the reaction CH3CH(CH3)OH* → CH3CH(CH2)OH* + H* on Ir(111) precovered with 1.9 (Cp) per nm², 1.61 nm² cell
functional: harmonic transition-state theory on optB88-vdW//rev-vdW-DF2
remark: the same calculation in rev-vdW-DF2 missed its lab check on clean surfaces' barriers; the layer has a lower arrangement that the search missed; may be too fast, as any rise to the separated fragments isn't counted
log10 kf(200 °C) in s⁻¹: 4.0
log10 kf(300 °C) in s⁻¹: 5.4
log10 kf(400 °C) in s⁻¹: 6.4
log10 of the reactive sticking coefficient at 300 °C, neglecting site blocking by the layer: -4.8

reaction SiH3N(CH3)2* → SiH2N(CH3)2* + H* on Si-terminated TaSi2(10-12) precovered with 3.9 N(CH3)2 per nm², slab area 1.53 × 10⁻¹⁴ cm² per cell
functional: harmonic transition-state theory on optB88-vdW//rev-vdW-DF2
remark: the same calculation in rev-vdW-DF2 missed its lab check on clean surfaces' barriers; an adsorbed state may be short-lived; it may split as it lands; the layer rearranges into a higher form than its reference, and a lower one may exist; no saddle, as the path falls straight to the products; may be too fast, as any rise to the separated fragments isn't counted
log10 kf(200 °C) in s⁻¹: 8.1
log10 kf(300 °C) in s⁻¹: 8.4
log10 kf(400 °C) in s⁻¹: 8.6